crystal, symmetry, theory, result
PdCoCrSrP3, "Pnma, No. 62", r²SCAN, density ρ 5.68 g/cc; energy above the convex hull of competing phases 96 meV/atom; E_coh per atom 4.17 eV per atom; DOS at the Fermi level 0.40 per eV per atom
Sc4CS4, "C2/m, No. 12", r²SCAN, density ρ 3.22 g/cc; energy above the convex hull of competing phases 56 meV/atom; E_coh per atom 5.82 eV per atom